Computed values

compound & space group & system & method & remark & net magnetic moment [μB per atom] \\
\hline
CuMoO4-III & P-1 & (010) surface, 4.8 Å film & r2SCAN & not the ground state; doubtful: two programs disagree under PBEsol & 0.17 \\